{"compound": "InGaZnO4 in a low-density amorphous state at 5.24 g/cm³", "system": "In atom (with a share of the trapped electrons; neighbours O at 2.07, 2.18, 2.20, 2.37 and 2.37 Å; nearest metal In at 2.83 Å; 2.79 Å from the defect) at interstitial H (charge -1; as a hydroxyl; nearest metals Zn at 2.5 Å, Zn at 2.6 Å, In at 2.8 Å, Ga at 2.9 Å and Zn at 3.1 Å)", "method": "HSE06 ΔSCF on r2SCAN geometries", "remark": "not checked against measurements; a learned potential made the glass; the structure isn't a minimum in HSE06; metals trap two of the electrons, and in HSE06 such forms are almost never as stable as charge +1; without the cell's charged background, about 0.2 eV higher per unit of positive charge", "core-level In 3d binding-energy shift (relative to its element's mean in the defect-free film) [eV]": -0.46}
{"compound": "Sb monomer at an A step (square microfacet) on Pt(111)", "method": "RPBE", "remark": "the same calculation in r2SCAN+rVV10 missed its lab check on barriers", "hopping barrier on the upper terrace [eV]": 0.260, "hopping barrier along the step's foot [eV]": 0.614, "barrier for descending the step by a hop, from its upper edge [eV]": 0.556, "Ehrlich-Schwoebel barrier by a hop (descent saddle less terrace saddle) [eV]": 0.157, "barrier for descending the step by exchange, from its upper edge [eV]": 0.478, "Ehrlich-Schwoebel barrier by exchange (descent saddle less terrace saddle) [eV]": 0.079}
{"compound": "Si–O bond scission by H3PO4(aq) at SiF2-O in the SiF2O(SiH2O) ring model of strained SiO2", "system": "3 added explicit waters, c(etchant) = 1 mol/L, along the associative path", "method": "LC-ωPBE-D3(BJ)/SMD//B3LYP-D4", "remark": "this method missed its lab check; the change with temperature is unreliable", "log10 of the Eyring rate per bond in s⁻¹ (80 °C, 1 mol/L of etchant)": 6.0, "log10 of the Eyring rate per bond in s⁻¹ (160 °C, 1 mol/L of etchant)": 5.6}
{"compound": "F-bearing fluorinated hexagonal La2O3(0001), restructured, after 3.3 HF/nm² have adsorbed", "system": "1.20 nm² supercell", "method": "HSE06//r2SCAN+rVV10", "remark": "a rebuilt layer, which a real surface needn't reach", "shift of the vacuum level from the unmodified surface (against the potential deep in the slab) [eV]": -0.15}
{"compound": "H2 adsorbed on Mo(321) precovered with 2.7 CH2CHCH2 per nm²", "system": "1.11 nm² cell", "method": "rev-vdW-DF2", "net Bader charge on the adsorbate [e]": -0.16, "work function change on adsorption [eV]": 0.08, "highest harmonic wavenumber of the adsorbate [cm-1]": 2700}
{"compound": "HfZrO4", "space_group": "Pc", "system": "carbon-for-oxygen substitution paired with a lanthanum-for-zirconium substitution, polar orthorhombic phase, Hf and Zr in alternate (001) planes, charge 0, spin 1/2, on the O site with 1 Hf and 2 Zr at a mean 2.11 Å, about C1 symmetry, nucleus: O with 2 Hf at 2.15 to 2.18 Å and 2 Zr at 2.15 to 2.36 Å, 2.55 Å from the atom with the most spin", "method": "HSE06 hybrid DFT", "principal ¹⁷O hyperfine value (smallest in size) [MHz]": -13.8, "principal ¹⁷O hyperfine value (middle in size) [MHz]": -14.0, "principal ¹⁷O hyperfine value (largest in size) [MHz]": -28.9, "core-polarization part of the isotropic ¹⁷O hyperfine coupling [MHz]": 3.77}
{"compound": "cubic W", "space_group": "Pm-3n", "system": "potassium diffusion by exchange with a vacancy, on the W sublattice, in a pair with one W vacancy", "method": "r2SCAN meta-GGA", "Bader charge of K (at the transition state) [e]": 0.44, "magnetic moment of K (at the transition state) [μB]": 0, "relaxation volume (at the transition state) [Å³]": 1.7, "shortest K-W distance (at the transition state) [Å]": 2.48}
{"compound": "initially unpassivated GaAs(110) with oxygen adsorbed to an areal density of 26.6 atoms/nm²", "system": "1.35 nm² supercell", "method": "r2SCAN+rVV10", "remark": "a rebuilt layer, which a real surface needn't reach", "mean Bader charge before the modification (lifted surface Ga bonded to 4 O of the added atoms) [e]": 0.70, "mean Bader charge after the modification (lifted surface Ga bonded to 4 O of the added atoms) [e]": 1.97}
{"compound": "bare monoclinic HfO2(-111)", "system": "C atom (bonded to 3 H and Al, and to Hf of the surface) of intact adsorbed AlMe3, coverage 0.76 per nm²", "method": "HSE06 ΔSCF on r2SCAN+rVV10 geometries", "remark": "not checked against measurements", "core-level C 1s binding-energy shift (relative to C bonded to 3 H and Al in gaseous AlMe3) [eV]": -0.82}
{"compound": "bilayer of GaSe-type Ga2SeTe (Se-Ga-Ga-Te from the bottom) in AbbA BccB stacking", "system": "stacking listed bottom to top, anions in uppercase", "method": "HSE06 on r2SCAN+rVV10 geometries", "remark": "not checked against measurements", "computed band gap [eV]": 1.73}
{"compound": "Ca-doped wurtzite GaN with 18.8% cation substitution and compensating N vacancies on 6.25% of N sites", "system": "zero pressure, one Ga39Ca9N45 SQS", "method": "r2SCAN meta-GGA", "remark": "not checked against measurements", "longitudinal sound speed along c at open circuit [km/s]": 6.91}
{"compound": "amorphous HfO2/monolayer WS2 stack", "system": "Hf atom (bonded to 6 O at 1.96 to 2.30 Å; 1.9 Å from the defect's centre; 2.2 Å into the amorphous HfO2 from the interface) at an O vacancy (charge +2; 1.1 Å into the amorphous HfO2 from the interface) in a stack", "method": "PBEsol ΔSCF on HSE06+D3(BJ) geometries", "remark": "atoms' shifts narrowly missed their lab check; one small model of the interface; atoms move off their sites; the defect has rebonded away from its first site; the frozen core made Hf's shifts 21% too large in test molecules", "core-level Hf 4f binding-energy shift (relative to the mean line inside the amorphous HfO2 without the defect) [eV]": 0.68, "initial-state part of the Hf 4f shift (relative to the mean line inside the amorphous HfO2 without the defect) [eV]": 0.71, "final-state (screening) part of the Hf 4f shift (relative to the mean line inside the amorphous HfO2 without the defect) [eV]": -0.03}